First-principles data

the gas-phase dissociative ionization e⁻ + BH2(NMe2) → BH(NMe2) + H⁺ + 2 e⁻ was studied in ωB97M-V//ωB97X-D3(BJ) (remark: not checked against measurements), where its thermochemical onset at 0 K equals 18.03 eV.
the reaction Ru(C6H6)* → Ru(cyclo[CCHCHCHCHCH])* + H* on Ru/Si-terminated CsCl-type RuSi(110) was studied in optB88-vdW//rev-vdW-DF2 (remark: this method puts whole depositions too far uphill), where its surface reaction energy ΔE, each adsorbate in its own cell equals 1.44 eV.
Within r2SCAN+rVV10, a Hf atom (in Cl2HHfO; bonded to O and 2 Cl, and to 3 O of the surface) of the adsorbed product of the step O-HfCl3* + H2O → O-HfCl2(OH)* + HCl (earlier: HfCl4 binds at O-H and loses Cl as HCl) on Ta₂O₅ (amorphous, 4.7 surface OH per nm²) (coverage 0.79 per nm²) (remark: one small patch, and a learned potential made the glass; the surface is metastable, as it has a lower form; the product may have lower forms) is found to have an interatomic distance between bonded Hf and O atoms of 2.00 angstrom, a length of the shortest hafnium–chlorine bond of 2.35 angstrom, a maximum bond distance r_max(Hf–Cl) of 2.47 angstrom, a distance from Hf to the nearest surface O atom of 2.10 angstrom, a Hf-O bond length to surface (max) of 2.23 angstrom and a perpendicular height above the outermost heavy atom of the adsorbate-free substrate of 0.0 angstrom.
Within HSE06 on r2SCAN geometries, an O atom (bonded to 3 Ga; 3.35 Å from the defect) at an O vacancy holding two H (charge +2; as one H on metal and a hydroxyl; the missing O was bonded to 4 Ga; nearest metals Ga at 1.8 Å, Ga at 2.1 Å, Ga at 2.2 Å, Ga at 2.4 Å and Ga at 3.3 Å) in amorphous Ga2O3 (remark: such values missed their lab check; a learned potential made the glass) is found to have a ¹⁷O quadrupole coupling constant (C_Q) of 6.59 MHz.